Q: What does HSE06-D3(BJ)//r2SCAN+rVV10 give for the reaction O-H* + MoO2Cl2 → O-MoO2Cl* + HCl at a full inhibitor layer of trimethoxy(propyl)silane (bound by Si(nPr)(OMe)3 + H* → SiC5H13O2* + CH4O; 2.8 per nm²) on a-SiO$_{2}$ with a surface OH coverage of 4.1 per nm² (1.45 nm² cell) (remark: not checked against measurements; one patch of a glass that a learned potential made; the slab has a lower form)?
A: The transition-state energy referenced to the reactants at infinite separation is 1.02 eV, the E$_{a}$ from the adsorbed state is 1.49 eV, the ΔE$_{r}$ for forming the adsorbed products from the non-interacting reactants is 0.96 eV and the E(separated products) − E(separated reactants) is 0.56 eV.

Task: estimate the optB88-vdW//r2SCAN+rVV10 result for the reaction [C4H9N]H* + HfCl4 → [C4H9N]HfCl3* + HCl at a full inhibitor layer of butylamine (bound by BuNH2 → C4H10N* + ½ H2; 2.5 per nm²) on bare Ru(0001) (1.57 nm² cell) (remark: not checked against measurements; from a constrained structure, not a true saddle; the products lie above the transition state).
Answer: transition-state energy referenced to the reactants at infinite separation 0.63 eV